formula  system  functional  result
the product complex of the gas-phase ligand exchange Ga(CH3)F2 + Al(CH3)3 → Ga(CH3)2F + Al(CH3)2F  singlet  ωB97X-D3(BJ)  Ga-F distance (bond that the reaction breaks) 1.99 Å; Ga-F Mayer bond order (bond that the reaction breaks) 0.41; Al-C distance (bond that the reaction breaks) 4.01 Å; Al-C Mayer bond order (bond that the reaction breaks) 0.00; Ga-C distance (bond that the reaction forms) 1.94 Å; Ga-C Mayer bond order (bond that the reaction forms) 1.12
the reactant complex of the gas-phase protolysis GaF3 + (CH3)3CNH2 → Ga((CH3)3CNH)F2 + HF  singlet  ωB97X-D3(BJ)  Ga-F distance (bond that the reaction breaks) 1.77 Å; Ga-F Mayer bond order (bond that the reaction breaks) 0.96; H-N distance (bond that the reaction breaks) 1.02 Å; H-N Mayer bond order (bond that the reaction breaks) 0.95; Ga-N distance (bond that the reaction forms) 2.03 Å; Ga-N Mayer bond order (bond that the reaction forms) 0.58